DFT results

| compound | case | functional | remark | E_seg at the most favorable segregation site, relative to a substitutional site in bulk Cu (negative if bound) [eV] |
|---|---|---|---|---|
| Mn at the fcc Cu Σ13 (320)[001] symmetric tilt boundary | one impurity atom per 0.69 nm² | PBEsol | the same calculation in r2SCAN missed its lab check | -0.28 |